{"formula": "orthorhombic Cu3TaSe2S2", "sg": "Cmm2, no. 35", "xc": "PET-OMat-S+D3(BJ) (machine-learned potential)", "energy of mixing from Cu3TaS4 and Cu3TaSe4 in the P-43m structure [meV/atom]": -4.112}
{"formula": "rhombohedral Cu3TaSeS3", "sg": "R3m, no. 160", "xc": "rSCAN", "remark": "doubtful: it includes the strain energy of another functional's geometry", "energy of mixing from Cu3TaS4 and Cu3TaSe4 in the P-43m structure [meV/atom]": -2.802}
{"formula": "Cu3TaSe3S", "sg": "R3m", "xc": "PET-OMat-S (machine-learned potential)", "energy of mixing from Cu3TaS4 and Cu3TaSe4 in the P-43m structure [meV/atom]": -2.209}